Crystal	Space group	Case	Method	Result
ZrGaSi	P-6m2	-	AM05	volume per atom 17 Å³ per atom
Mg<sub>2</sub>PbS<sub>3</sub>	P-3m1	-1% equibiaxial strain in (0001)	WC	theoretical minimum direct band gap 1.962 eV